Computed values

r2SCAN with HSE06's shift run on melt-quenched amorphous Sn0.53In0.28Hf0.19O1.86 (remark: a learned potential made the glass) finished: theoretical optical band gap (Tauc) = 2.757 eV, n at 633 nm = 2.070
r²SCAN run on melt-quenched amorphous Ge20Sb22Se58 (remark: a learned potential made the glass) finished: static relative permittivity = 19.122